1. elemental phosphorus [Pm-3m]: vdW-DF3-opt2 energy per atom referenced to the Pa-3 structure -834.8 meV/atom
2. carbon dioxide [P42/mnm]: LDA (remark: doubtful: it includes the strain energy of another functional's geometry) energy per atom referenced to the Pa-3 structure 5.64 meV/atom
3. fluorite-type silicon(IV) oxide: r²SCAN energy per atom referenced to the Pa-3 structure 806.8 meV/atom
4. zinc dioxide [I41/amd]: TPSS (remark: doubtful: it includes the strain energy of another functional's geometry) energy per atom referenced to the Pa-3 structure 557.0 meV/atom